DFT results

indium molybdenum nitride (In₂Mo₄N₃) [P6̄m2], neutral indium monovacancy | r2SCAN meta-GGA | total magnetic moment difference (cell with one vacancy minus perfect cell) 0.00 μB
Mg3V2O8 [Cmce], neutral O vacancy | GGA-PBEsol | total magnetic moment difference (cell with one vacancy minus perfect cell) 0.00 μB